Simulation summary

Ru-99 Mossbauer data on CuRuSrGe2 (I-4m2, No. 119) was studied in DFT (r2SCAN), where its isomer shift at Ru nuclei with respect to a metallic Ru absorber equals -0.41 mm/s, its Mössbauer quadrupole coupling of ruthenium equals -0.44 mm/s, its electric field gradient (EFG) Vzz at ruthenium nuclei equals -5.70 ×10²¹ V/m² and its EFG asymmetry (Ru) equals 0.00. The 99Ru Mössbauer spectrum of RuIrPd2 (R3m) was studied in DFT (r2SCAN), where its isomer shift at Ru nuclei with respect to a metallic Ru absorber equals -0.10 mm/s, its Mössbauer quadrupole coupling of ruthenium equals 0.17 mm/s, its electric field gradient (EFG) Vzz at ruthenium nuclei equals 2.26 ×10²¹ V/m² and its EFG asymmetry (Ru) equals 0.00. Within DFT (r2SCAN), Ru-99 Mossbauer data on RhRuY (Imma, No. 74) is found to have an isomer shift at Ru nuclei with respect to a metallic Ru absorber of 0.15 mm/s, a Mössbauer quadrupole coupling of ruthenium of 0.73 mm/s, an electric field gradient (EFG) Vzz at ruthenium nuclei of 9.40 ×10²¹ V/m² and an EFG asymmetry (Ru) of 0.45. Within DFT (r2SCAN), Ru-99 Mossbauer data on RhRu2LaB2 (Cmmm, No. 65) is found to have an isomer shift at Ru nuclei with respect to a metallic Ru absorber of -0.22 mm/s, a Mössbauer quadrupole coupling of ruthenium of 0.53 mm/s, an electric field gradient (EFG) Vzz at ruthenium nuclei of 6.84 ×10²¹ V/m² and an EFG asymmetry (Ru) of 0.45. Within DFT (r2SCAN), Ru-99 Mossbauer data on Sn3Ru2Y3 (C2/m, No. 12) is found to have an isomer shift at Ru nuclei with respect to a metallic Ru absorber of -0.32 mm/s, a Mössbauer quadrupole coupling of ruthenium of 1.22 mm/s, an electric field gradient (EFG) Vzz at ruthenium nuclei of 15.8 ×10²¹ V/m² and an EFG asymmetry (Ru) of 0.61. The 99Ru Mössbauer spectrum of Mg2RuIrSn4 (Amm2) was studied in DFT (r2SCAN), where its isomer shift at Ru nuclei with respect to a metallic Ru absorber equals -0.52 mm/s, its Mössbauer quadrupole coupling of ruthenium equals -0.25 mm/s, its electric field gradient (EFG) Vzz at ruthenium nuclei equals -3.27 ×10²¹ V/m² and its EFG asymmetry (Ru) equals 0.95. Within DFT (r2SCAN), Ru-99 Mossbauer data on RuYCaSrO6 (Pc, No. 7) is found to have an isomer shift at Ru nuclei with respect to a metallic Ru absorber of 0.07 mm/s, a Mössbauer quadrupole coupling of ruthenium of -0.06 mm/s, an electric field gradient (EFG) Vzz at ruthenium nuclei of -0.82 ×10²¹ V/m² and an EFG asymmetry (Ru) of 0.95. Ru-99 Mossbauer data on RuMnP (P-62m, No. 189) was studied in DFT (r2SCAN), where its isomer shift at Ru nuclei with respect to a metallic Ru absorber equals -0.45 mm/s, its Mössbauer quadrupole coupling of ruthenium equals 0.09 mm/s, its electric field gradient (EFG) Vzz at ruthenium nuclei equals 1.22 ×10²¹ V/m² and its EFG asymmetry (Ru) equals 0.80. Within DFT (r2SCAN), Ru-99 Mossbauer data on RuCr3N (Pm-3m, No. 221) is found to have an isomer shift at Ru nuclei with respect to a metallic Ru absorber of -0.13 mm/s, a Mössbauer quadrupole coupling of ruthenium of -0.06 mm/s, an electric field gradient (EFG) Vzz at ruthenium nuclei of -0.78 ×10²¹ V/m² and an EFG asymmetry (Ru) of 0.00. Within DFT (r2SCAN), Ru-99 Mossbauer data on RuLiNaCl6 (P-31c, No. 163) is found to have an isomer shift at Ru nuclei with respect to a metallic Ru absorber of -0.40 mm/s, a Mössbauer quadrupole coupling of ruthenium of 1.61 mm/s, an electric field gradient (EFG) Vzz at ruthenium nuclei of 20.8 ×10²¹ V/m² and an EFG asymmetry (Ru) of 0.02. Ru-99 Mossbauer data on Rh5RuLa8 (I-4, No. 82) was studied in DFT (r2SCAN), where its isomer shift at Ru nuclei with respect to a metallic Ru absorber equals 0.18 mm/s, its Mössbauer quadrupole coupling of ruthenium equals -0.82 mm/s, its electric field gradient (EFG) Vzz at ruthenium nuclei equals -10.6 ×10²¹ V/m² and its EFG asymmetry (Ru) equals 0.00. Within DFT (r2SCAN), the 99Ru Mössbauer spectrum of CrMn2Ru (P4/mmm) is found to have an isomer shift at Ru nuclei with respect to a metallic Ru absorber of -0.14 mm/s, a Mössbauer quadrupole coupling of ruthenium of -0.04 mm/s, an electric field gradient (EFG) Vzz at ruthenium nuclei of -0.46 ×10²¹ V/m² and an EFG asymmetry (Ru) of 0.00. Ru-99 Mossbauer data on RuCo2Mo (Pmm2, No. 25) was studied in DFT (r2SCAN), where its isomer shift at Ru nuclei with respect to a metallic Ru absorber equals 0.01 mm/s, its Mössbauer quadrupole coupling of ruthenium equals 0.07 mm/s, its electric field gradient (EFG) Vzz at ruthenium nuclei equals 0.94 ×10²¹ V/m² and its EFG asymmetry (Ru) equals 0.99. Ru-99 Mossbauer data on Al3RuZr (Pm-3m, No. 221) was studied in DFT (r2SCAN), where its isomer shift at Ru nuclei with respect to a metallic Ru absorber equals -0.28 mm/s, its Mössbauer quadrupole coupling of ruthenium equals 0.26 mm/s, its electric field gradient (EFG) Vzz at ruthenium nuclei equals 3.36 ×10²¹ V/m² and its EFG asymmetry (Ru) equals 0.00. Ru-99 Mossbauer data on In2RuNi (P4/mmm, No. 123) was studied in DFT (r2SCAN), where its isomer shift at Ru nuclei with respect to a metallic Ru absorber equals -0.78 mm/s, its Mössbauer quadrupole coupling of ruthenium equals 0.02 mm/s, its electric field gradient (EFG) Vzz at ruthenium nuclei equals 0.23 ×10²¹ V/m² and its EFG asymmetry (Ru) equals 0.00. The 99Ru Mössbauer spectrum of TiTaMoRu (F-43m) was studied in DFT (r2SCAN), where its isomer shift at Ru nuclei with respect to a metallic Ru absorber equals 0.07 mm/s and its Mössbauer quadrupole coupling of ruthenium equals 0.00 mm/s. Ru-99 Mossbauer data on filled skutterudite Ru4CaAs12 was studied in DFT (r2SCAN), where its isomer shift at Ru nuclei with respect to a metallic Ru absorber equals -0.38 mm/s, its Mössbauer quadrupole coupling of ruthenium equals 0.62 mm/s, its electric field gradient (EFG) Vzz at ruthenium nuclei equals 8.06 ×10²¹ V/m² and its EFG asymmetry (Ru) equals 0.00. Within DFT (r2SCAN), Ru-99 Mossbauer data on Ru4LaB4 (P4_2/n, No. 86) is found to have an isomer shift at Ru nuclei with respect to a metallic Ru absorber of -0.13 mm/s, a Mössbauer quadrupole coupling of ruthenium of 0.52 mm/s, an electric field gradient (EFG) Vzz at ruthenium nuclei of 6.77 ×10²¹ V/m² and an EFG asymmetry (Ru) of 0.54. Within DFT (r2SCAN), the 99Ru Mössbauer spectrum of YbTaRu2 (P4/mmm) is found to have an isomer shift at Ru nuclei with respect to a metallic Ru absorber of -0.09 mm/s, a Mössbauer quadrupole coupling of ruthenium of 0.17 mm/s, an electric field gradient (EFG) Vzz at ruthenium nuclei of 2.16 ×10²¹ V/m² and an EFG asymmetry (Ru) of 0.00. Within DFT (r2SCAN), Ru-99 Mossbauer data on In3Ru2Sc3 (P-62m, No. 189) is found to have an isomer shift at Ru nuclei with respect to a metallic Ru absorber of -0.19 mm/s, a Mössbauer quadrupole coupling of ruthenium of 0.49 mm/s, an electric field gradient (EFG) Vzz at ruthenium nuclei of 6.35 ×10²¹ V/m² and an EFG asymmetry (Ru) of 0.00. Within DFT (r2SCAN), the 99Ru Mössbauer spectrum of Mg2RuRhAs2 (Ibam) is found to have an isomer shift at Ru nuclei with respect to a metallic Ru absorber of -0.55 mm/s, a Mössbauer quadrupole coupling of ruthenium of -0.26 mm/s, an electric field gradient (EFG) Vzz at ruthenium nuclei of -3.34 ×10²¹ V/m² and an EFG asymmetry (Ru) of 0.12. Ru-99 Mossbauer data on RuNiBa2O6 (P6_3/mmc, No. 194) was studied in DFT (r2SCAN), where its isomer shift at Ru nuclei with respect to a metallic Ru absorber equals 0.05 mm/s, its Mössbauer quadrupole coupling of ruthenium equals 0.04 mm/s, its electric field gradient (EFG) Vzz at ruthenium nuclei equals 0.54 ×10²¹ V/m² and its EFG asymmetry (Ru) equals 0.00. Within DFT (r2SCAN), the 99Ru Mössbauer spectrum of AgCu2RuF8 (P-1) is found to have an isomer shift at Ru nuclei with respect to a metallic Ru absorber of -0.72 mm/s, a Mössbauer quadrupole coupling of ruthenium of -1.46 mm/s, an electric field gradient (EFG) Vzz at ruthenium nuclei of -18.9 ×10²¹ V/m² and an EFG asymmetry (Ru) of 0.38. Within DFT (r2SCAN), Ru-99 Mossbauer data on IrRuCoV (Pmmm, No. 47) is found to have an isomer shift at Ru nuclei with respect to a metallic Ru absorber of 0.03 mm/s, a Mössbauer quadrupole coupling of ruthenium of 0.32 mm/s, an electric field gradient (EFG) Vzz at ruthenium nuclei of 4.13 ×10²¹ V/m² and an EFG asymmetry (Ru) of 0.50. The 99Ru Mössbauer spectrum of Ba3CaRuO6 (R-3c) was studied in DFT (r2SCAN), where its isomer shift at Ru nuclei with respect to a metallic Ru absorber equals -0.27 mm/s, its Mössbauer quadrupole coupling of ruthenium equals -1.70 mm/s, its electric field gradient (EFG) Vzz at ruthenium nuclei equals -21.9 ×10²¹ V/m² and its EFG asymmetry (Ru) equals 0.00. Ru-99 Mossbauer data on RuY2La (Pnma, No. 62) was studied in DFT (r2SCAN), where its isomer shift at Ru nuclei with respect to a metallic Ru absorber equals 0.09 mm/s, its Mössbauer quadrupole coupling of ruthenium equals 0.92 mm/s, its electric field gradient (EFG) Vzz at ruthenium nuclei equals 11.8 ×10²¹ V/m² and its EFG asymmetry (Ru) equals 0.05. Within DFT (r2SCAN), Ru-99 Mossbauer data on Au6RuHf2 (C2/m, No. 12) is found to have an isomer shift at Ru nuclei with respect to a metallic Ru absorber of -0.42 mm/s, a Mössbauer quadrupole coupling of ruthenium of -0.68 mm/s, an electric field gradient (EFG) Vzz at ruthenium nuclei of -8.75 ×10²¹ V/m² and an EFG asymmetry (Ru) of 0.70. Within DFT (r2SCAN), the 99Ru Mössbauer spectrum of RuPdAs (F-43m) is found to have an isomer shift at Ru nuclei with respect to a metallic Ru absorber of -0.75 mm/s and a Mössbauer quadrupole coupling of ruthenium of 0.00 mm/s. Within DFT (r2SCAN), Ru-99 Mossbauer data on Al3RuLa10 (P6_3/mmc, No. 194) is found to have an isomer shift at Ru nuclei with respect to a metallic Ru absorber of 0.29 mm/s, a Mössbauer quadrupole coupling of ruthenium of 0.43 mm/s, an electric field gradient (EFG) Vzz at ruthenium nuclei of 5.60 ×10²¹ V/m² and an EFG asymmetry (Ru) of 0.00. Within DFT (r2SCAN), Ru-99 Mossbauer data on RuMnCoO6 (P4_2nm, No. 102) is found to have an isomer shift at Ru nuclei with respect to a metallic Ru absorber of 0.02 mm/s, a Mössbauer quadrupole coupling of ruthenium of 1.36 mm/s, an electric field gradient (EFG) Vzz at ruthenium nuclei of 17.6 ×10²¹ V/m² and an EFG asymmetry (Ru) of 0.93. Ru-99 Mossbauer data on RuSe2Br6 (C2/m, No. 12) was studied in r2SCAN+rVV10, where its isomer shift at Ru nuclei with respect to a metallic Ru absorber equals -0.68 mm/s, its Mössbauer quadrupole coupling of ruthenium equals -0.77 mm/s, its electric field gradient (EFG) Vzz at ruthenium nuclei equals -9.97 ×10²¹ V/m² and its EFG asymmetry (Ru) equals 0.05. Within DFT (r2SCAN), Ru-99 Mossbauer data on Zn6RuY2 (P-3m1, No. 164) is found to have an isomer shift at Ru nuclei with respect to a metallic Ru absorber of -0.37 mm/s, a Mössbauer quadrupole coupling of ruthenium of 0.28 mm/s, an electric field gradient (EFG) Vzz at ruthenium nuclei of 3.61 ×10²¹ V/m² and an EFG asymmetry (Ru) of 0.00.